Calculated properties

HSE06 run on TaPtAl [F-43m], ε_[110] = -1.2%, uniaxial finished: calculated minimum direct band gap = 1.037 eV
r2SCAN+SOC run on Ag2CdSiTe4 [I-42m] finished: calculated minimum direct band gap = 0.455 eV